{"compound": "single palladium adatom on suspended monolayer MoS₂ (1H polytype) without defects", "system": "transition-state structure for through-plane migration across the sheet", "method": "r2SCAN+rVV10", "remark": "the top is a crossing of two electronic states", "distance from the sheet's mid-plane [Å]": 0.30, "Bader charge of Pd [e]": 0.08, "Hirshfeld moment of Pd [μB]": 0.37, "net spin moment [μB]": 2, "shortest Pd-S distance [Å]": 2.28, "shortest Pd-Mo distance [Å]": 2.40}